According to DFT-PBEsol, the tantalum vanadium germanide TaVGe (space group P-62m) has a bulk modulus of 201 GPa. At the SevenNet-l3i5 (machine-learned potential) level, Ba3CaAg4Se2Te2F4 (space group I4mm) shows a bulk modulus of 42 GPa. At the PET-OMat-S (machine-learned potential) level, LaMoO4 (space group C2/c) shows a bulk modulus of 122 GPa. According to SevenNet-l3i5 (machine-learned potential), BaNiGa3 (space group I4mm) has a bulk modulus of 55 GPa. According to EAM (force field), W6Ag (space group R-3) has a bulk modulus of 246 GPa. According to MACE-MPA-0 (machine-learned potential), intermetallic Ta5Pt (space group Cmmm) has a bulk modulus of 224 GPa. According to SevenNet-l3i5 (machine-learned potential), intermetallic La2Rh2In (space group Cmce) (remark: doubtful: it relaxed to a cell whose proportions differ from the given one's by over 8%) has a bulk modulus of 74 GPa. According to MACE-MPA-0 (machine-learned potential), Sc6Zr3S2O (space group C2/m) has a bulk modulus of 85 GPa. At the MACE-MPA-0 (machine-learned potential) level, MoNi2Si3 (space group R3m) shows a bulk modulus of 173 GPa. At the GFN1-xTB (tight binding) level, Si7C2Ge5 (space group C2) shows a bulk modulus of 106 GPa. According to DFT-PBEsol, Na3BrI2 (space group I4/mmm) has a bulk modulus of 18 GPa. At the PET-OMAD-S (machine-learned potential) level, Cd4Sn3GeAs8 (space group I-4m2) shows a bulk modulus of 55 GPa. At the SevenNet-0 (machine-learned potential) level, KICl2 (space group P6_3/mmc) (remark: doubtful: it relaxed to a cell whose proportions differ from the given one's by over 8%) shows a bulk modulus of 10 GPa. According to PET-MAD-S 1.6 (machine-learned potential), Sr2Ir2Si5Ge (space group Amm2) has a bulk modulus of 99 GPa. At the DFT-PBEsol level, the zirconium titanium chromium nitride Zr2Ti2CrN5 (space group I4/mmm) shows a bulk modulus of 264 GPa. At the MACE-MPA-0 (machine-learned potential) level, Ba5Se3STe (space group Imm2) shows a bulk modulus of 38 GPa.